Calculated properties

formula; space group; case; theory; remark; result
ruthenium; P63/mmc; O_i, 96-atom host supercell; r2SCAN meta-GGA; -; max. elastic dipole eigenvalue P_max 32.4 eV
amorphous oxide with a metal composition of In:Ga:Zn = 2:2:1; -; "O atom (bonded to 1 In and 2 Ga; 3.34 Å from the defect) at interstitial H (charge -1; as a hydroxyl; nearest metals Ga at 2.3 Å, Ga at 2.8 Å, In at 2.9 Å, Zn at 2.9 Å and In at 3.3 Å)"; r2SCAN meta-GGA; "such values missed their lab check; a learned potential made the glass; metals trap two of the electrons, and in HSE06 such forms are almost never as stable as charge +1; includes a lasting rearrangement of the glass"; "¹⁷O quadrupolar coupling constant C_Q 5.04 MHz; electric field gradient asymmetry parameter 0.73"
solid Cu(C7H10F6NO)2 (C7H10F6NO has SMILES CNC(C)CC([O-])(C(F)(F)F)C(F)(F)F); -; molecular solid crystallizing in P2/c, primitive cell containing 2 formula units; r2SCAN+rVV10//rev-vdW-DF2; the same calculation in rev-vdW-DF2 missed its lab check on differences between like compounds; "magnitude of the static lattice energy (vibrations neglected) 138.7 kJ/mol; solid-to-gas enthalpy change at 298 K 132.9 kJ/mol"
Si0.5Ge0.5(100)-(2×1), with one F on each dimer atom; -; "etch step F2(g) → F (on a further Si) + F (on its neighbour Ge and a further Si), with the surface's Ge-Si parted (the first reaction of F2 near the Ge-Ge back bond of (*Ge)2GeF2; once the site has reacted with 1 F2), 1.22 nm² cell"; HSE06-D3(BJ)//r2SCAN+rVV10; "r2SCAN+rVV10 missed its lab check on barriers; another bond may react more easily; one random arrangement of the alloy; the saddle may be that of another motion"; "ΔE‡ relative to the adsorbed state 0.03 eV; apparent activation barrier relative to the separated reactants 0.00 eV; E_b,rev 5.51 eV; highest overall barrier between any state and a later state on the energy profile 0.03 eV"
monoclinic P21/c Hf0.5Zr0.5O2 with 6.25% cation-site Ga doping and 1.56% of O sites vacant for charge compensation; -; film constrained in plane to the (111) net of the polar phase, biaxially strained by +2%, own lowest-energy orientation, alloy modeled by one Hf15Zr15Ga2O63 SQS; DFT (PBEsol); not checked against measurements; "smallest pseudocubic lattice constant 4.943 Å; middle pseudocubic lattice parameter 5.113 Å; long-axis lattice parameter of the pseudocubic cell 5.285 Å"
monoclinic P21/c ZrO2 with 6.25% cation-site Gd doping and 1.56% of O sites vacant for charge compensation; -; film constrained in plane to the (001) net of the polar phase, biaxially strained by -3%, own lowest-energy orientation, alloy modeled by one Zr30Gd2O63 SQS; HSE06 on r2SCAN+rVV10 geometries; "not checked against measurements; the monoclinic phase is strongly distorted; 4f levels left out"; computed band gap (counting any defect levels) 5.21 eV
monoclinic ZrO2 of space group P21/c doped with Y (6.25% of cation sites) and Ga (6.25% of cation sites), compensated by vacancies on 3.12% of O sites; -; fully relaxed, single Zr28Y2Ga2O62 SQS; r2SCAN+rVV10; -; "lattice angle β 98.9 degrees; volume/cation 35.11 Å³"
reaction Ru(tmm)(CO)3* → Ru(CH2C(CH)CH2)(CO)3* + H* on Al-terminated RuAl(100); -; tmm: trimethylenemethane; rev-vdW-DF2; this method puts whole depositions too far uphill; reaction energy relative to isolated adsorbed species, without coadsorbate interactions -1.30 eV
aqueous equilibrium HS⁻ ⇌ S²⁻ + H⁺; -; ligand, in any protonation state: sulfide; PBE0-D3(BJ)/SMD//B3LYP-D4 with 12 explicit outer waters; the method's mean absolute error on like measurements is 1.6 log units; acid dissociation constant (pKa) at 25 °C 18.2
Si(111) terminated with one H per outermost Si atom; -; etch step (*Si)SiH2(OH) → *Si(OH) + SiH2(g) (SiH2 leaving), 1.15 nm² supercell; HSE06-D3(BJ)//r2SCAN+rVV10; "r2SCAN+rVV10 missed its lab check on desorption; a structure isn't fully relaxed"; reaction energy including product desorption 3.17 eV
gas-phase dissociation GeMe(OMe)⁺ → Ge(OMe)⁺ + CH3; -; -; ωB97M-V//ωB97X-D3(BJ); not checked against measurements; D(0 K) 0.97 eV
the reaction SiCl2N(CH3)2* → SiClN(CH3)2* + Cl* on Si-terminated MnP-type RhSi(011) (axes b < a < c); -; -; rev-vdW-DF2; this method missed its lab check; intrinsic activation energy of the surface step, from the adsorbed reactant 0.22 eV
tetragonal (P42/nmc) Hf0.5Zr0.5O2 with Ti on 6.25% of the cation sites; -; clamped to the polar phase's (001) plane at -3% biaxial strain, in its own lowest orientation, one quasi-random Hf15Zr15Ti2O64 cell; r2SCAN+rVV10; not checked against measurements; computed band gap (counting any defect levels) 3.90 eV
β-Si3N4(0001) bearing 6.0 NH2 groups and 6.0 NH groups per nm²; -; reaction N-H* + SiHCl3 → N-SiHCl2* + HCl (first ligand exchange), 1.50 nm² supercell; r2SCAN+rVV10; -; "zero-point vibrational contribution to the energy of the activated complex, relative to the separated reactants -0.05 eV; zero-point energy correction to the reaction energy from the separated reactants to the separated products -0.12 eV"
freestanding (110)-oriented HfO2 thin film 16 cation layers thick, cut from the ferroelectric orthorhombic Pca2_1 phase; -; uncapped clean surfaces, c-axis polar; r2SCAN on r2SCAN+rVV10 geometries; not checked against measurements; "γ_surf (mean of both faces) 1.83 J m-2; relative energy ΔE referenced to monoclinic P21/c bulk 321.5 meV per cation; energy of the uncleaved crystal above the bulk monoclinic phase (space group P21/c) 61.7 meV per cation; absolute difference in E_vac between the top and bottom surfaces 0.01 eV"
amorphous Al2O3 on amorphous InGa3Zn2O8; -; "Zn atom (bonded to 4 O at 1.90 to 2.08 Å; 3.9 Å into the amorphous InGa3Zn2O8 from the interface) in a stack"; HSE06 ΔSCF; "atoms' shifts narrowly missed their lab check; one small model of the interface"; E_B − ⟨E_B⟩ for Zn 2p (average taken inside the amorphous InGa3Zn2O8) 0.45 eV
a-In-Ga-O (cation ratio In:Ga = 2:1); -; O atom (bonded to 1 In and 2 Ga at 1.84 to 2.13 Å), defect-free, melt-quenched sample 2; r2SCAN meta-GGA; "such values missed their lab check; a learned potential made the glass"; "¹⁷O quadrupolar coupling constant C_Q 5.47 MHz; electric field gradient asymmetry parameter 0.13"
gas-phase reaction Ge(OEt)4 + NH3 → Ge(NH2)(OEt)3 + EtOH; -; -; r2SCAN-D4//PBE0-D3(BJ); "not checked against measurements; the barrier from the reactants' complex may be much higher"; single-step enthalpy of the transition state relative to separated reactants at 298 K 58.5 kJ/mol
a-InGaZnO4 at a low density of 5.53 g/cm³; -; "Ga atom (bonded to 4 O; 2.52 Å from the defect) at an O vacancy holding two H (charge 0; as two H on metals; the missing O was bonded to 1 In and 2 Ga; nearest metals Ga at 1.6 Å, In at 2.2 Å, Ga at 2.5 Å, Zn at 2.9 Å and Ga at 3.6 Å)"; LAK on r2SCAN geometries; "such values missed their lab check; a learned potential made the glass"; ⁷¹Ga QCC (C_Q) 18.0 MHz
the reaction BO* → B* + O* on Ir(111); -; -; harmonic transition-state theory on r2SCAN+rVV10//rev-vdW-DF2; the same calculation in rev-vdW-DF2 missed its lab check on barriers; "log10 k_f(200 °C) in s⁻¹ -11.5; log10 k_f(300 °C) in s⁻¹ -7.5; log10 k_f(400 °C) in s⁻¹ -4.7; log10 of the reverse reaction rate per site in s⁻¹ at unit coverages and 300 °C 1.8"
interstitial N at the (103)[010] symmetric tilt grain boundary in C11b WSi2; -; one solute atom per 1.00 nm²; r2SCAN meta-GGA; not checked against measurements; "Rice-Wang change in work of separation per solute atom, solute left in its as-cleaved position (negative if embrittling) -3.01 eV; solute-induced change in work of separation, without solute migration to a more stable surface site -0.48 J m-2; energy to move an interstitial solute from bulk WSi2 to the free surface, solute as found on cleavage (negative if bound) -4.52 eV"
Re5 cluster on W(110); -; most favorable stacked or standing-up configuration; r2SCAN+rVV10; the program warned about an electronic state; "minimum intra-cluster Re-Re bond length 2.46 Å; distance to the nearest surface W atom 2.53 Å; cluster charge by Bader (QTAIM) partitioning -1.00 e; net spin magnetization of the cluster by Hirshfeld partitioning 0.0 Bohr magnetons; cluster–support adhesion energy, E_adh (gas-phase cluster fixed in the adsorbed geometry as reference, positive for binding) 18.56 eV"
Cu2O(100) with 5.6 bridging OH per nm² (a model of copper's native oxide); -; reaction butanal → C4H7O* + H* (by C-H scission), 1.43 nm² cell; r2SCAN+rVV10; -; "d_TS(H–O) of the bond formed in the reaction 1.36 Å; d_TS(C–Cu) of the bond formed in the reaction 2.09 Å; d_TS(C–H) of the bond cleaved in the reaction 1.35 Å; lower bound on ν_imag of the transition state 971 cm-1"
deposition of solid Mo from Mo(CH2CHCHCH2)3 vapor and 3/2 equiv of gaseous NH3 with 21/4 C2H4 and 3/2 HCN as gaseous byproducts; -; -; rev-vdW-DF2; this method missed its lab check, putting depositions too far uphill; "ZPE-uncorrected reaction energy (electronic energies only) 3.26 eV; free energy of reaction, ΔG_r, at 200 °C and a partial pressure of 1 bar for each gas -0.71 eV; free energy of reaction, ΔG_r, at 300 °C and a partial pressure of 1 bar for each gas -1.46 eV; free energy of reaction, ΔG_r, at 400 °C and a partial pressure of 1 bar for each gas -2.20 eV"
gas-phase protolysis Pt(CH3)3Cp + CH3OH → Pt(CH3O)(CH3)2Cp + CH4; -; -; PW6B95-D3(BJ)//ωB97X-D3(BJ); the same calculation in ωB97M-V missed its lab check on transition metals' reaction enthalpies; enthalpy change from reactants to products at 298 K 19.9 kJ/mol
H2O2 + SiH2(OH)(SiH2PH2) reaction yielding H2O + SiH2(OH)(OSiH2PH2) in water; -; undissociated solutes at 1 mol L⁻¹ in pure water, no explicit solvent molecules; ωB97M-V/SMD//B3LYP-D4; checked against only a few measurements; "free-energy change ΔG from reactants to products at 25 °C -535.8 kJ/mol; electronic reaction energy -554.1 kJ/mol"
a-Ga-Zn-O (cation ratio Ga:Zn = 1:5); -; O atom (bonded to 4 Zn at 1.93 to 2.02 Å), defect-free, melt-quenched sample 1; HSE06 on r2SCAN geometries; "such values missed their lab check; a learned potential made the glass"; ¹⁷O quadrupolar coupling constant C_Q 1.68 MHz
a-In-Ga-O (cation ratio In:Ga = 1:5); -; O atom (bonded to 1 In and 2 Ga at 1.92 to 2.08 Å), defect-free, melt-quenched sample 2; r2SCAN meta-GGA; "such values missed their lab check; a learned potential made the glass"; "¹⁷O quadrupolar coupling constant C_Q 6.02 MHz; electric field gradient asymmetry parameter 0.40"
the reaction SiI2OC(CH3)(CHC(CH3)(O))* → SiIOC(CH3)(CHC(CH3)(O))* + I* on Si-terminated NiSi2(111); -; -; harmonic transition-state theory on optB88-vdW//rev-vdW-DF2; the same calculation in rev-vdW-DF2 missed its lab check on barriers; "log10 k_f(200 °C) in s⁻¹ 7.0; log10 k_f(300 °C) in s⁻¹ 8.0; log10 k_f(400 °C) in s⁻¹ 8.7; log10 of the reverse reaction rate per site in s⁻¹ at unit coverages and 300 °C 6.0"
OH-terminated amorphous SiO2 (4.1 OH nm⁻²); -; "reaction O-H* + HfCl4 → O-HfCl3* + HCl at a full inhibitor layer of acetic acid (bound by AcOH + OH* → C2H3O2* + H2O; 3.4 per nm²), less one molecule per cell,, 10 Pa gas pressure, 1.45 nm² cell"; transition-state theory on HSE06-D3(BJ)//r2SCAN+rVV10; "not checked against measurements; one patch of a glass that a learned potential made; the slab has a lower form; with estimated vibrations"; "Arrhenius activation energy for reaction from the adsorbed state (250 °C) 0.78 eV; log10 of the forward rate constant from the adsorbed state (s⁻¹) at 250 °C 5.6; log k_b (base 10, backward reaction, s⁻¹) at 250 °C 10.0; log10 of the reactive uptake coefficient at 250 °C -0.4"
layer of adsorbed PF3 on Ni/Si-terminated NiSi(010) (lattice parameters b < a < c); -; supercell area of 1.16 nm²; r2SCAN+rVV10//rev-vdW-DF2; "not checked against measurements; the surface itself rearranges"; "integral adsorption energy per adsorbate at 4.3 nm⁻² (negative if bound) -1.33 eV; integral adsorption energy per adsorbate at 5.2 nm⁻² (negative if bound) -1.28 eV"
AlCl2 adsorbed on the Cu (111) facet; -; -; r2SCAN+rVV10//rev-vdW-DF2; the same calculation in rev-vdW-DF2 missed its lab check; formation energy, ΔE_form, using solid Al, HCl gas and H2 gas as references -3.33 eV